{"compound": "monoclinic S1 Se2 Te1 Zn4", "space_group": "#8", "system": "uniaxial strain ∥ [010]: -1.2%", "method": "DFT (r2SCAN)", "largest Se–ligand distance in the first coordination shell [angstrom]": 2.492, "avg. transverse strain ε_T [%]": 0.330}
{"compound": "orthorhombic Ge11 Sn1", "space_group": "#21", "system": "-1% isotropic strain within the (010) plane", "method": "DFT (r2SCAN)", "largest Ge–ligand distance in the first coordination shell [angstrom]": 2.589, "ε_zz (z normal to the (010) plane) [%]": 0.676}